Calculated properties

Task: estimate the RPBE//r2SCAN+rVV10 result for the reaction C2H5* → H* + C2H4(g) (β-hydride elimination; the group's β H atom goes to a surface Sb atom that is three or more bonds from its site) at two bonded surface atoms (Ga-C2H5 and bare Sb) on GaSb (110) surface, otherwise clean (1.58 nm² surface cell) (remark: not checked against measurements).
Answer: E_rxn to fully separated products 1.56 eV, reaction energy including product desorption, at the best site found 0.99 eV, energy of reaction to the adsorbed products (desorption not included) 1.92 eV and product desorption energy -0.36 eV

Task: estimate the LAK ΔSCF on r2SCAN geometries result for an O atom (neighbours Ga at 1.85 Å (which has 4 O), Zn at 1.97 Å (4 O), Zn at 2.10 Å (4 O), In at 2.24 Å (6 O); 3.59 Å from the defect) at an O vacancy (charge 0; the missing O was bonded to 2 In and 2 Zn; nearest metals In at 1.8 Å, In at 1.9 Å, Zn at 2.0 Å, Zn at 2.6 Å and Ga at 3.7 Å) in amorphous InGaZnO_x (In/Ga/Zn molar ratio 5/1/6) (remark: not checked against measurements; a learned potential made the glass).
Answer: O 1s core-level binding energy shift relative to the O average in the defect-free film 0.76 eV

Q: What does rev-vdW-DF2//r2SCAN+rVV10 give for the reaction C2H5* → C2H5(g) (desorption of a radical) at a surface In atom on InP (110) surface, otherwise clean (nothing adsorbed on one neighboring P, simulation cell of 1.47 nm²) (remark: not checked against measurements)?
A: The desorption energy is 0.90 eV.

Q: What does r2SCAN ΔSCF give for an O atom (bonded to 2 Ti at 2.22 to 2.26 Å, 2 Hf at 2.26 Å and 1 La at 2.44 Å; bonded to the added La; 1.6 Å into the orthorhombic Hf0.5Zr0.5O2 from the electrode's outer plane that the polarization points towards) at La on Ti's site (0.3 Å outside the electrode's outer plane that the polarization points towards) in a stack of orthorhombic Hf0.5Zr0.5O2 between TiN(111) electrodes with 5.6 more O per nm² (remark: atoms' shifts narrowly missed their lab check; one small model of the interface; the oxide has a head-to-head domain wall; the oxide's binding energies are probably too high)?
A: The O 1s BE (vs. EF, calibrated to one measured line) is 531.08 eV.